Calculated properties

With r2SCAN meta-GGA, we obtain for MnCoFe2Pd6Ni6 (#107) a density of states within about 0.4 eV of the Fermi level of 0.723 states/eV per atom, a spin polarisation near the Fermi level of -56.52 %, a largest spin moment on one atom of 3.859 μB and an energy of mixing from MnFePd3Ni3 and CoFePd3Ni3 in the P4mm structure of -11.13 meV/atom. Calculations on Sc4PS2 (#63) with BEEF-vdW yield a density of states within about 0.4 eV of the Fermi level of 0.625 states/eV per atom. With LAK, we obtain for the Mn_Cr defect in Ti2Cr2AlC3 MAX phase (25% Mn-doped) a density of states within about 0.4 eV of the Fermi level of 0.303 states/eV per atom, a spin polarisation near the Fermi level of 17.49 %, a net spin moment of the cell of 8.237 μB and a largest spin moment on one atom of 2.442 μB. Calculations on the v_Al^{0} defect in NbAuAl2 (#123) (simulation box of 32 atoms) with HSE06 hybrid DFT yield a density of states within about 0.4 eV of the Fermi level of 0.314 states/eV per atom. With BEEF-vdW, we obtain for the Ir_Fe defect in L10 NiFe (1/16 substitution) a density of states within about 0.4 eV of the Fermi level of 0.771 states/eV per atom, a spin polarisation near the Fermi level of -32.92 %, a net spin moment of the cell of 49.52 μB and a largest spin moment on one atom of 2.673 μB. Calculations on Zr3AlS (#63) with TM yield a density of states within about 0.4 eV of the Fermi level of 0.686 states/eV per atom. With HSE06 hybrid DFT, we obtain for the v_Bi^{0} defect (next to 2 Bi, 1 Sb and 3 Sn) in Sn3SbBi3 (#2) (simulation box of 28 atoms) a density of states within about 0.4 eV of the Fermi level of 0.487 states/eV per atom. Calculations on RhNi4Cu15 (#123) with r2SCAN+rVV10 yield a density of states within about 0.4 eV of the Fermi level of 0.707 states/eV per atom. With HSE06 hybrid DFT, we obtain for the Be_Si defect in Co3Si (#194) (1/6 substitution) (remark: doubtful: the cell isn't fully relaxed) a density of states within about 0.4 eV of the Fermi level of 0.278 states/eV per atom, a spin polarisation near the Fermi level of -15.92 %, a net spin moment of the cell of 32.74 μB and a largest spin moment on one atom of 2.006 μB. Calculations on the Br_S defect in UPS (#129) (25% Br-doped) with mBEEF yield a density of states within about 0.4 eV of the Fermi level of 1.262 states/eV per atom, a spin polarisation near the Fermi level of 82.34 %, a net spin moment of the cell of 10.27 μB and a largest spin moment on one atom of 2.519 μB. Calculations on the Re_Au defect (next to 10 Au and 2 Sn) in ζ′-Au5Sn (1/20 substitution) with DFT-LDA yield a density of states within about 0.4 eV of the Fermi level of 0.407 states/eV per atom. With r2SCAN meta-GGA, we obtain for the Ta_Zr defect (next to 1 B and 5 N) in Zr5BN4 (#87) (1/15 substitution) a density of states within about 0.4 eV of the Fermi level of 0.283 states/eV per atom. Calculations on Si substituting for As (next to 3 Mo and 1 Nb) in MoNbAs3 (C2/m) (1 in 18) with rev-vdW-DF2 yield a density of states within about 0.4 eV of the Fermi level of 0.472 states/eV per atom. Calculations on a neutral vanadium antisite on the molybdenum site (site 2 of 3) in Mo3VS5Se3 (#156) (simulation box of 36 atoms) with rVV10 yield a density of states within about 0.4 eV of the Fermi level of 0.248 states/eV per atom, a spin polarisation near the Fermi level of -17.34 %, a net spin moment of the cell of 2.652 μB and a largest spin moment on one atom of 0.791 μB. Calculations on Nb2VRu6Zn3 (#71) with LDA (VWN) yield a density of states within about 0.4 eV of the Fermi level of 0.819 states/eV per atom. With r2SCAN meta-GGA, we obtain for LaIrPtGa2 (Cmme) a density of states within about 0.4 eV of the Fermi level of 0.478 states/eV per atom.